Calculated properties

## tungsten (space group Im-3m), cadmium on the tungsten sublattice at the γus configuration for (110) slip by 1/2[1-11]
DFT-r2SCAN results
remark: not checked against measurements; the reference site may not be converged
E_seg at the site nearest the fault plane, negative for binding: -0.965 eV
change in fault energy per 1% of sites, estimated for a dilute random solid solution: -44.1 mJ/m²

## P_Se defect in a free-standing 1T-SnSe2 monolayer
dielectric-dependent range-separated hybrid r²SCAN results
remark: the defect holds the carrier little better than the perfect sheet does; the same atoms are lower as another defect; such values missed their lab check
E(2+/+) - E_VBM: 0.25 eV
E_CBM - E(2+/+): 2.11 eV
ε(+2/+1) vs. vacuum: -6.80 eV

## fully H-covered Si(111) surface (one terminal H per first-layer Si), band of the bend of SiH bonded to three Si (18 modes per cell), supercell cross-section 1.2 nm²
rev-vdW-DF2 results
remark: not checked against measurements
integrated IR absorption intensity per cell, polarised along the surface normal: 0.0 km/mol

## Ru(0001) with one atom added on the surface, reaction Ru(HCOO)2* → Ru(HCOO)2(g) at the added Ru atom (originally bonded to 3 Ru), 1.57 nm^2 surface supercell
RPBE//r²SCAN+rVV10 results
remark: not checked against measurements; its electronic state is in doubt
etch product desorption energy: 2.71 eV

## clean p(2×2)-reconstructed Ge(100) surface with asymmetric (buckled) dimers after uptake of 4.7 HBr/nm², 1.28 nm^2 surface supercell
r²SCAN+rVV10 results
remark: a rebuilt layer, which a real surface needn't reach; from a provisional projection
average Br–Ge ICOHP of added Br bonded to 1 Ge: -5.79 eV
mean BO(Br–Ge) by ICOBI, added Br bonded to 1 Ge: 0.92

## Nb on Si's site in a stack of amorphous SiO2 between Mo(110) electrodes with 1.8 more O per nm², 2.6 Å from the electrode's outer plane at interface 1, at a site bonded to 4 O, 8.9×10¹³ per cm²
DFT-PBEsol results
remark: one site in one model; includes a wider rearrangement of the stack; only its sign was checked against measurements
electron Schottky barrier shift (positive if the effective work function rises): 0.14 eV

## (101) surface of α-cristobalite SiO2 with 4.9 Q³ silanols/nm², band of the Si-O stretch of OH bonded to Si (mixed with the motion of the slab's own bonds; one mode per cell) at the reacting site before the step O-SiH2I* + H2O → O-SiH2(OH)* + HI (earlier: SiH2I2 binds at O-H and loses I as HI), supercell cross-section 1.6 nm²
rev-vdW-DF2 results
remark: not checked against measurements
integrated IR absorption intensity per cell, polarised along the surface normal: 30 km/mol

## gas-phase reaction Mn(SiH3)(CO)5 → Mn(SiH3)(CO)4 + CO
ωB97M-V//PBE0-D3(BJ) results
remark: this method missed its lab check
bond dissociation enthalpy, ΔH_298: 171.9 kJ/mol
free energy change ΔG for the reaction at 298 K, 1 bar: 127 kJ/mol
free energy change ΔG for the reaction at 500 K, 1 bar: 94 kJ/mol
free energy change ΔG for the reaction at 700 K, 1 bar: 62 kJ/mol

## Ir(acac)3* → Ir(CH3C(O)CC(CH3)O)(acac)2* + H* on Ir(211), acac: acetylacetonate
harmonic transition-state theory on optB88-vdW//rev-vdW-DF2 results
remark: the same calculation in rev-vdW-DF2 missed its lab check on barriers
200 °C forward rate constant, log10(k/s⁻¹): 5.5
300 °C forward rate constant, log10(k/s⁻¹): 6.7
400 °C forward rate constant, log10(k/s⁻¹): 7.4
log₁₀(k_−1/s⁻¹), reverse step, per site with θ = 1 for each reacting adsorbate, T = 300 °C: -7.3
base-10 logarithm of the reactive sticking coefficient at 300 °C: 0.0

## fluorine-on-oxygen substitutional defect in amorphous indium-gallium-zinc oxide (In:Ga:Zn molar ratio of 1:4:1), O position with first-shell Ga at 1.82, 1.83 Å and Zn at 2.02 Å in the undefected host, EF at the CB minimum, (1/2)F2 and (1/2)O2 as energy references
DD-PBE0 results
remark: a learned potential made the glass; not checked against measurements; one site in one model; the ion has left its site, so it's more like an interstitial near a neutral vacancy
charged-state formation energy (q = -1): 0.12 eV

## amorphous TiO2 with 4.1 OH per nm², reaction O-H* + MoCl5 → O-MoCl4* + HCl at a full inhibitor layer of 3-hexyne (bound by hexyne + H* → C6H11*; 2.7 per nm²), less one molecule per cell,, 1.46 nm² cell, gas at 10 Pa
transition-state theory on optB88-vdW//r²SCAN+rVV10 results
remark: not checked against measurements; an unconfirmed saddle; its electronic state is in doubt; one patch of a glass that a learned potential made; the separated products may be too high; with estimated vibrations
log10(net TOF / s⁻¹) at 250 °C, without competing reactions: 3.3
log10(net TOF / s⁻¹) at 400 °C, without competing reactions: 2.9
log10(net TOF / s⁻¹) at 550 °C, without competing reactions: 2.4

## aqueous Si–O hydrolysis (cluster: Si(OSiH3)(OH)F-OSiH3, model for: SiO2, reagent: H2O, assisting species: H3PO4), associative pathway, 3 additional explicit waters, etchant concentration 1 mol/L
ωB97M-V/SMD//B3LYP-D4 results
remark: this method missed its lab check
ΔG(separated reactants → product complex) at 25 °C: 28.7 kJ/mol